Computed values

1. Al₆Co₅Cu [Cmmm], neutral Al vacancy (next to 6 Al, 6 Co and 2 Cu), 36-site supercell, all Δμ = 0 relative to the elemental phases: r2SCAN meta-GGA (remark: doubtful: it includes the strain energy of another functional's geometry) formation energy 2.8 eV
2. IrRh₉Ti₂ [P4/mmm], neutral Rh vacancy (site 4 of 4), 48-site supercell, all Δμ = 0 relative to the elemental phases: r2SCAN meta-GGA formation energy 2.4 eV
3. Al₄C₆Ti₃ [R-3m], neutral Al-on-Ti antisite (site 1 of 2), 52-site supercell, all Δμ = 0 relative to the elemental phases: DFT (PBEsol) formation energy 3.3 eV
4. GaIrZr₄ [I422], neutral interstitial B atom, 24-site supercell, all Δμ = 0 relative to the elemental phases: r2SCAN meta-GGA formation energy 0.3 eV